Simulation summary

We ran DFT-PBEsol on SrPtTeO$_6$ in P312, no. 149 and found that its static dielectric constant κ is 9.3.
We ran DFT-PBEsol on Ga2Al2PSb2As in C2 (remark: doubtful) and found that its static dielectric constant κ is 14.7.
We ran DFT-r2SCAN on BeCd$_3$S$_2$Se$_2$ in R3m, no. 160 ((10$\bar{1}$0) in-plane biaxial strain of -0.5%) and found that its static dielectric constant κ is 9.7.
We ran r2SCAN+D3(BJ) on ordered Ba$_{0.5}$Sr$_{0.5}$ZrO$_3$ in R3, no. 146 and found that its static dielectric constant κ is 13.9.